Simulation summary

We ran HSE on an O vacancy with added H near the interface of SiO2 on the polar faces of 4H-SiC (0.9 Å into a-SiO<sub>2</sub> from interface 1 (a-SiO<sub>2</sub> on Si-face (0001) 4H-SiC)) (remark: one site in one model; the passivant doesn't stay bonded at the defect) and found that its total spin magnetization in charge state +2 is 1 μ_B, its d<sub>min</sub> of the H atom (bond to O, q = +2) is 1.003 Å, its IAO atomic charge of H for the defect in charge state +2 is 0.41 e and its maximum on-site spin moment from Hirshfeld partitioning, on Si, charge state +2 is 0.56 μ_B.
We ran HSE on a Si dangling bond (backed by three Si, a centre of the Pb family) near the interface of SiO2 on Si(110) (0.9 Å into the Si from interface 2) (remark: one site in one model) and found that its total spin magnetization in charge state +1 is 0.00 μ_B, its shortest bond distance from the Si atom, to a neighboring Si, charge state +1 is 2.286 Å and its IAO atomic charge of Si for the defect in charge state +1 is 0.14 e.
We ran HSE on V_O defect in the interface region of a-SiO<sub>2</sub> on a-InGaZnO<sub>4</sub>, interface model 2 (z = 0.5 Å into a-InGaZnO<sub>4</sub> (z = 0 at interface 2), bonding neighbors: 2 In, 1 Si) (remark: one site in one model; the defect moves or rebonds away from this site) and found that its total spin magnetization in charge state +2 is 0.00 μ_B and its smallest In-In interatomic distance across the vacant site (charge state +2) is 4.12 Å.
When a near-interfacial V_O defect (neighbor substitution: 2 Hf → 2 La) in the all-amorphous HfO<sub>2</sub>/In<sub>3</sub>GaZn<sub>2</sub>O<sub>8</sub> heterostructure (0.1 Å deep in a-HfO<sub>2</sub>, measured from interface 1) is calculated with HSE (remark: one site in one model), the total spin magnetization in charge state +1 is 1 μ_B and the maximum on-site spin moment from Hirshfeld partitioning, on O, charge state +1 is 0.62 μ_B.
We ran HSE on an N vacancy near the interface of Si<sub>3</sub>N<sub>4</sub> on the polar faces of GaN (interface 1: Ga-polar GaN(0001) against Si<sub>3</sub>N<sub>4</sub>, site 1.4 Å into GaN with 4 Ga neighbours) (remark: one site in one model) and found that its total spin magnetization in charge state 0 is 1 μ_B, its smallest Ga-Ga interatomic distance across the vacant site (charge state 0) is 2.85 Å and its maximum on-site spin moment from Hirshfeld partitioning, on Ga, charge state 0 is 0.21 μ_B.
We ran HSE on an O vacancy near the monoclinic-HfO<sub>2</sub>(001)/amorphous-SiO<sub>2</sub> interface (z = 1.9 Å into a-SiO<sub>2</sub> (z = 0 at interface 2), bonding neighbors: 2 Si) (remark: one site in one model) and found that its total spin magnetization in charge state +2 is 0.00 μ_B and its smallest Si-Si interatomic distance across the vacant site (charge state +2) is 4.92 Å.
We ran HSE on an O vacancy with added N near the interface of amorphous Al2O3 on amorphous InGaZnO4 (1.6 Å into the amorphous InGaZnO4 from interface 2) (remark: one site in one model) and found that its total spin magnetization in charge state +1 is 0.00 μ_B, its d<sub>min</sub> of the N atom (bond to O, q = +1) is 1.503 Å and its IAO atomic charge of N for the defect in charge state +1 is -0.89 e.
When a single Mo atom adsorbed on a suspended 2H-MoS<sub>2</sub> monolayer is calculated with HSE (remark: the same atoms are lower as another defect; such sites, shapes and spins missed their lab check), the M<sub>tot</sub> (spin only, q = +1) is 5 μ_B and the M<sub>tot</sub> (spin only, q = -1) is 3 μ_B.